Calculated properties

At the r²SCAN+rVV10 level, monoclinic BaSr2SeO6 (space group P21/c) (no spin) shows a cell volume per atom of 14.7 Å³ per atom.
At the r2SCAN level, monoclinic Ca3Zn2P4 (space group C2/m) shows a cell volume per atom of 20.3 Å³ per atom.